{"formula": "gas-phase dissociative ionization e⁻ + ScH(vinyl)2 → Sc(vinyl)2⁺ + H + 2 e⁻", "xc": "r²SCAN-D4//ωB97X-D3(BJ)", "remark": "not checked against measurements", "thermochemical threshold energy at 0 K [eV]": 8.56}